ωB97M-V//r²SCAN+rVV10 run on clean, unfunctionalized surface of amorphous HfO₂, (1-ethyl-1,4-cyclohexadiene)(ethylbenzene)ruthenium adsorbed, 1.19 nm² supercell (remark: not checked against measurements; one patch of a glass that a learned potential made) finished: ΔE_ads for the molecularly adsorbed state (negative = stable) = -1.85 eV
transition-state theory on rev-vdW-DF2//r²SCAN+rVV10 run on bare Cu(111) slab, reaction RuCpEt(CO)2 → Ru(C5H5)Et(CO)* + CO* (RuCpEt(CO)2 = dicarbonyl(cyclopentadienyl)(ethyl)ruthenium) at a full inhibitor layer of aniline (bound by aniline → C6H6N* + ½ H2; 5.4 per nm²), less one molecule per cell,, at a gas pressure of 10 Pa, in a 1.48 nm² simulation cell (remark: not checked against measurements; a lower path may exist; a surface atom is drawn up, over an unknown barrier; from a constrained structure, not a true saddle; the inhibitors move aside, over an unknown barrier; with estimated vibrations) finished: activation energy of the reaction from the adsorbed state, from the local Arrhenius slope at 250 °C = 3.48 eV, lg(k/s⁻¹) for the reaction starting from the adsorbed state, 250 °C = -21.2, log10 of the reactive sticking probability at 250 °C = -35.3
RPBE//r²SCAN+rVV10 run on bare TiN(100) slab, reaction SiMe2(nOct)(NMe2) → SiMe2(nOct)* + NMe2* (SiMe2(nOct)(NMe2) = (dimethylamino)dimethyl(octyl)silane), 1.78 nm² supercell (remark: not checked against measurements) finished: adsorbed-product state energy with respect to the isolated reactants (with annealing of the surface) = 2.35 eV
transition-state theory on r²SCAN+rVV10 run on a-SiO₂ with a surface OH coverage of 4.1 per nm², reaction O-H* + Ru(EtCp)2 → O-Ru(EtCp)* + EtCpH (Ru(EtCp)2 = bis(ethylcyclopentadienyl)ruthenium) at a full inhibitor layer of tris(dimethylamino)(methyl)silane (bound by SiMe(NMe2)3 + H* → SiC5H15N2* + C2H7N; 1.4 per nm²), less one molecule per cell,, at a gas pressure of 10 Pa, in a 1.45 nm² simulation cell (remark: not checked against measurements; one patch of a glass that a learned potential made; the slab has a lower form; with estimated vibrations) finished: log10 of the net rate per site in s⁻¹ at 250 °C, for this reaction in the absence of competing ones = -11.2, log10 of the net rate per site in s⁻¹ at 350 °C, for this reaction in the absence of competing ones = -9.1
transition-state theory on optB88-vdW//r²SCAN+rVV10 run on Si(100)-(2×1) with two H per dimer, one on each dimer atom, reaction Si-H* + Hf(OiPr)4 → Si-OiPr* + HfH(OiPr)3 (Hf(OiPr)4 = tetraisopropoxohafnium), at a gas pressure of 10 Pa, in a 2.36 nm² simulation cell (remark: not checked against measurements) finished: Arrhenius activation energy for desorption of the gaseous product at 250 °C = 1.15 eV, log10[k_des(product) (s⁻¹)] at 250 °C = 8.6
r²SCAN+rVV10 run on bare Ru(0001) slab, reaction [C7H5O2]* + Ru(tmm)(CO)3 → [C7H5O2]Ru(tmm)(CO)2* + CO (Ru(tmm)(CO)3 = tricarbonyl(trimethylenemethane)ruthenium) at a full inhibitor layer of benzoic acid (bound by PhCOOH → C7H5O2* + ½ H2; 1.9 per nm²), 1.57 nm² supercell (remark: not checked against measurements; an unconfirmed saddle) finished: TS energy relative to separated reactants = 1.21 eV, transition-state energy relative to the adsorbed state = 1.87 eV
transition-state theory on optB88-vdW//r²SCAN+rVV10 run on bare W(110) slab, reaction AlMe2(OiPr) → AlC4H10O* + CH3* (AlMe2(OiPr) = isopropoxodimethylaluminium) at a full inhibitor layer of butanethiol (bound by BuSH → C4H9S* + ½ H2; 6.1 per nm²), less one molecule per cell,, at a gas pressure of 10 Pa, in a 1.48 nm² simulation cell (remark: not checked against measurements; from a constrained structure, not a true saddle; the inhibitors move aside, over an unknown barrier; the product can fall back, so it assumes a further step that takes 1 s; the reference layer relaxed to a lower form; the top may be a constrained point on the way into the layer; with estimated vibrations) finished: log10 of the net rate per site in s⁻¹ at 150 °C, for this reaction in the absence of competing ones = -13.1, log10 of the net rate per site in s⁻¹ at 250 °C, for this reaction in the absence of competing ones = -13.7, log10 of the net rate per site in s⁻¹ at 350 °C, for this reaction in the absence of competing ones = -14.0